Simulation summary

compound & space group & case & measured & theory & remark & formation energy per atom [eV/atom] \\
\hline
Ti3InO6 & R3 & - & - & WC & doubtful: it includes the strain energy of another functional's geometry & -2.54 \\
Fe3Ag2Co3Ga2 & P4mm & - & - & RPBE & doubtful: it includes the strain energy of another functional's geometry & 0.02 \\
ZrWC2 & R-3m & - & - & DFT (LDA) & doubtful: it includes the strain energy of another functional's geometry & -0.49 \\
Mg2Cu3O5 & Imm2 & - & - & SevenNet-0 (machine-learned potential) & - & -1.30 \\
Nb2WZrSe8 & Imm2 & - & - & LAK & doubtful: it includes the strain energy of another functional's geometry & -0.80 \\
TiZr2S4Se2 & - & 2D slab & - & SevenNet-0 (machine-learned potential) & - & -1.37 \\
ordered In0.25Sc0.5Al0.25N & P3m1 & - & - & DFT (PBE) & - & -1.09 \\
Gd3Pd5Ga & Imma & - & - & PBE+U & - & -0.85 \\
ZnSiN2 & P3m1 & - & - & revPBE & doubtful: it includes the strain energy of another functional's geometry & -0.33 \\
19H-SiC & - & - & SiC (β, cubic, F-43m): formation enthalpy -65.3 kJ/mol (298 K) & DFT (PBE) & doubtful: it includes the strain energy of another functional's geometry & -0.27 \\
ordered MgGe0.5Si0.5O3 & R3 & - & - & SevenNet-0+D3(BJ) (machine-learned potential) & - & -2.55 \\
WReTe4 & P-6m2 & - & - & PET-MAD-S 1.6 (machine-learned potential) & doubtful: it includes the strain energy of another functional's geometry & 0.08 \\